Calculated properties

Crystal; Symmetry; System; Functional; Remark; Principal component of A(¹⁷⁷Hf) with the smallest absolute value [MHz]; Intermediate-magnitude principal value of the ¹⁷⁷Hf hyperfine tensor [MHz]; ¹⁷⁷Hf A-tensor eigenvalue of largest magnitude [MHz]
monoclinic HfO2; P21/c; Ba on Hf's site next to Ba on Hf's site, charge -1, spin 1/2, about C1 symmetry, nucleus: Hf with 8 O at 2.12 to 2.32 Å, 2.32 Å from the atom with the most spin; HSE06; "this charge is never the stable one; the isotropic part lacks core polarization"; -14.6; -15.3; -17.1